First-principles data

Formula	Symmetry	System	Method	Remark	Result
amorphous InGaZnO_x (In/Ga/Zn molar ratio 3/1/2)	-	Ga atom (neighbours O at 1.85, 1.86 and 1.88 Å; nearest metal Ga at 3.09 Å; 1.72 Å from the defect) with the most spin in its sphere at an O vacancy with one H 2.2 Å away (charge 0; as H on metal; the missing O was bonded to 2 In and 1 Ga; the metals nearest to the vacant site are Ga at 1.7 Å, In at 2.0 Å, In at 2.4 Å, Ga at 3.4 Å and Zn at 3.5 Å)	DFT (r2SCAN)	not checked against measurements; a learned potential made the glass; this method's Ga and In couplings were 30 to 70% too small in two measured radicals; the isotropic part lacks core polarization; this form is never the stable one in HSE06	isotropic ⁶⁹Ga hyperfine interaction A_iso 2279 MHz; smallest-magnitude principal component of the ⁶⁹Ga HFC tensor 2208 MHz; ⁶⁹Ga hyperfine coupling A_yy (intermediate-magnitude principal value) 2210 MHz; largest-magnitude principal component of the gallium-69 hyperfine interaction 2418 MHz
rutile GeO2 (P42/mnm) with a 6.25% Nb fraction on the Ge sublattice (2.2×10²¹ cm⁻³)	-	neutral dopants in a periodic supercell, undoped r2SCAN lattice parameters, without SOC	LAK on r2SCAN geometries	not checked against measurements	niobium character of the conduction band edge 0.6 %; conduction band edge spin splitting (minority minus majority) 0.011 eV
zinc-blende BP	F-43m, no. 216	Ag substitutional on B	hybrid DFT (HSE06)	-	maximum stable charge state, q_max 1 e; minimum stable charge q_min -1 e
hydroxylated monoclinic ZrO2(-111) with 4.5 bridging OH per nm²	-	ordered monolayer of the silanetriol C18H40O3Si (O-H* + R-Si(OH)3 → O-Si(OH)2R* + H2O, R = octadecyl), molecules packed at 2.25 per nm², 1 to a cell	rev-vdW-DF2	the silanes aren't cross-linked; protons moved, so the layer isn't quite the equation's product; includes a rearrangement of the surface	tail gauche bond count 0 per cell; average number of bonds to the surface 3 per molecule; d(Si_mol–O_surf) 1.64 Å; mean bond length between adsorbate O and surface Zr 2.56 Å
reaction Mo((CH3)3CN)2Cl2* → Mo((CH3)3CN)2Cl* + Cl* on Mo(110) precovered with 5.7 CH3 per nm²	-	surface cell area 1.75 nm²	optB88-vdW//rev-vdW-DF2	the same calculation in rev-vdW-DF2 missed its lab check on clean surfaces' barriers; the saddle has no imaginary mode on a rigid slab	transition-state energy referenced to the vapor-phase reactant -2.58 eV
SiO2 on (001)-oriented Si (structure model 3)	-	Si dangling bond (backed by three Si, a centre of the Pb family) with As in place of the Si near the interface, z = 0.9 Å into Si, with z = 0 at interface 1	DFT (r2SCAN)	one site in one model; not checked against measurements	passivation reaction energy (negative if exothermic) exchanging atoms with grey As and Si (Fermi level at mid-gap of Si) -1.50 eV
OH-terminated α-cristobalite SiO2(101) with 4.9 single Si-OH groups per nm²	-	band of the Si-O stretch of OH bonded to Si (mixed with the bend of OH bonded to Si; motion of the slab's own bonds; one mode per cell) at the reacting site after the step O-MoOCl3* + H2S → O-MoOCl2(SH)* + HCl (earlier: MoOCl4 binds at O-H and loses Cl as HCl), cell area 1.6 nm²	DFT (PBEsol)	not checked against measurements; the product may have lower forms	I_IR per cell (E ⊥ surface) 6.1 km/mol
oxidative addition reaction Ru(CH2CHCHCH2)(CO)2 + GeH4 → RuH(CH2CHCHCH2)(GeH3)(CO)2 in the gas phase	-	-	ωB97X-D3(BJ)	-	q(Ru) (Hirshfeld, reactant 1) 0.31 e; r(Ge-H) for the reacting bond of reactant 2 1.53 Å; Mayer bond order of the reacting Ge-H bond in the second reactant 0.96; q(Ge) (Hirshfeld, second reactant) 0.24 e